Within r²SCAN, Zr3Pt on amorphous Al2O3 (remark: a learned potential made the glass) is found to have a workfunction of the detached gate metal of 3.41 eV and a W_sep (unrelaxed) of 3.34 J/m². amorphous HfO2 with a Pd overlayer was studied in r²SCAN (remark: a learned potential made the glass), where its workfunction of the detached gate metal equals 4.92 eV and its W_sep (unrelaxed) equals 1.27 J/m². Within r²SCAN, Cu3Ga on amorphous HfO2 (remark: a learned potential made the glass) is found to have a workfunction of the detached gate metal of 4.33 eV and a W_sep (unrelaxed) of 1.00 J/m². AuTi on amorphous HfO2 was studied in r²SCAN (remark: a learned potential made the glass), where its workfunction of the detached gate metal equals 3.66 eV and its W_sep (unrelaxed) equals 2.90 J/m². amorphous Al2O3 with a Pt3In overlayer was studied in r²SCAN (remark: a learned potential made the glass), where its workfunction of the detached gate metal equals 4.79 eV and its W_sep (unrelaxed) equals 1.07 J/m². amorphous HfO2 with a CoSr overlayer was studied in r²SCAN (remark: a learned potential made the glass), where its workfunction of the detached gate metal equals 2.59 eV and its W_sep (unrelaxed) equals 2.42 J/m². Zn3Au on amorphous HfO2 was studied in r²SCAN (remark: a learned potential made the glass), where its workfunction of the detached gate metal equals 4.27 eV and its W_sep (unrelaxed) equals 0.986 J/m². Tc3W on amorphous ZrO2 was studied in r²SCAN (remark: a learned potential made the glass), where its workfunction of the detached gate metal equals 4.25 eV and its W_sep (unrelaxed) equals 2.82 J/m². OsRu on amorphous ZrO2 was studied in r²SCAN (remark: a learned potential made the glass), where its workfunction of the detached gate metal equals 4.67 eV and its W_sep (unrelaxed) equals 2.41 J/m². amorphous HfO2 with an Y3Ir overlayer was studied in r²SCAN (remark: a learned potential made the glass), where its workfunction of the detached gate metal equals 2.93 eV. Within r²SCAN, amorphous ZrO2 with a Ba3Ag overlayer (remark: a learned potential made the glass) is found to have a workfunction of the detached gate metal of 2.33 eV. amorphous HfO2 with an AlSi overlayer was studied in r²SCAN (remark: a learned potential made the glass), where its workfunction of the detached gate metal equals 4.16 eV and its W_sep (unrelaxed) equals 2.35 J/m². Sr on amorphous HfSiO4 was studied in r²SCAN (remark: a learned potential made the glass), where its workfunction of the detached gate metal equals 2.57 eV. Within r²SCAN, amorphous ZrO2 with a La3Ni overlayer (remark: a learned potential made the glass) is found to have a workfunction of the detached gate metal of 2.74 eV. Within r²SCAN, amorphous Al2O3 with a CrPb overlayer (remark: a learned potential made the glass) is found to have a workfunction of the detached gate metal of 4.00 eV and a W_sep (unrelaxed) of 0.310 J/m². Within r²SCAN, amorphous ZrO2 with a Re3Pt overlayer (remark: a learned potential made the glass) is found to have a workfunction of the detached gate metal of 4.73 eV and a W_sep (unrelaxed) of 2.34 J/m².